Simulation summary

* antifluorite Rh2P(100)/cubic NaCl(100) junction, fit 2: r²SCAN+rVV10 (remark: this method failed a lab check: work of separation) work of separation 0.728 J/m²
* cubic Ca(100)/fcc Ni(100) junction: r²SCAN+rVV10 work of separation 2.51 J/m², shortest distance across 2.59 Å, contact potential -2.22 eV